{"compound": "CH₃OH* → CH₃O* + H* on Ru(101̄5) precovered with 0.6 cymene nm⁻²", "system": "1.69 nm² cell, cymene: p-cymene", "method": "rev-vdW-DF2", "remark": "this method missed its lab check on clean surfaces' barriers; the search may have missed a lower arrangement of the layer; any barrier to entering the layer is left out", "energy of the transition state relative to the gas-phase reactant [eV]": -0.40}
{"compound": "decomposition of surface-bound HCOOH to surface-bound COOH and H on Ir(211) with 9.1 coadsorbed CO per nm²", "system": "simulation cell of 1.09 nm² in the surface plane", "method": "optB88-vdW//rev-vdW-DF2", "remark": "the same calculation in rev-vdW-DF2 missed its lab check on clean surfaces' barriers; any barrier to entering the layer is left out", "energy of the transition state relative to the gas-phase reactant [eV]": 0.13}